First-principles data

## KPdPb (P21/m)
GGA-PBEsol results
ρ(300 K) for 8 nm × 8 nm wire: 49.6 μΩ-cm

## NaPRu (P4/nmm)
GGA-PBEsol results
ρ(300 K) for 8 nm × 8 nm wire: 29.2 μΩ-cm

## AlB₂Be₂Cu (P-4m2)
GGA-PBEsol results
ρ(300 K) for 8 nm × 8 nm wire: 17.4 μΩ-cm

## Au₄CaMg₂ (I4/mmm)
GGA-PBEsol results
ρ(300 K) for 8 nm × 8 nm wire: 26.1 μΩ-cm

## CoMoNi₂ (I4/mmm)
GGA-PBEsol results
ρ(300 K) for 8 nm × 8 nm wire: 28.6 μΩ-cm

## SrPt3P (P4/nmm)
GGA-PBEsol results
ρ(300 K) for 8 nm × 8 nm wire: 80.2 μΩ-cm

## Na3Ir4Ge4 (I-43m)
GGA-PBEsol results
ρ(300 K) for 8 nm × 8 nm wire: 124.5 μΩ-cm

## AlNaZn₄ (P-6m2)
GGA-PBEsol results
ρ(300 K) for 8 nm × 8 nm wire: 19.1 μΩ-cm